{"formula": "NaLaSSe", "sg": "R3m", "xc": "HSE06 hybrid DFT", "computed smallest direct gap [eV]": 3.679, "harmonic mean of the directional hole effective masses [m_e]": 1.001}
{"formula": "ZrNaRbF6", "sg": "#149", "xc": "HSE06 hybrid DFT", "computed smallest direct gap [eV]": 9.317}
{"formula": "Ba4SSe3", "sg": "#166", "xc": "B3PW91", "computed smallest direct gap [eV]": 3.532}
{"formula": "H3OCl", "sg": "R3m", "xc": "DFT-LDA", "remark": "doubtful: it relaxed to a cell whose proportions differ from the given one's by over 8%", "computed smallest direct gap [eV]": 8.986}
{"formula": "GaCu2BS4", "sg": "#82", "case": "+1.5% uniaxial strain along [100]", "xc": "r2SCAN meta-GGA", "computed smallest direct gap [eV]": 2.159}
{"formula": "SbRhF6", "sg": "R-3", "xc": "HSE06 hybrid DFT", "computed smallest direct gap [eV]": 3.448}
{"formula": "Cs4Na2Li2TeSe3", "sg": "Fmm2", "case": "at 3 GPa", "xc": "WC", "computed smallest direct gap [eV]": 2.560}
{"formula": "Mg5STe4", "sg": "#160", "xc": "HSE06 hybrid DFT", "computed smallest direct gap [eV]": 2.725}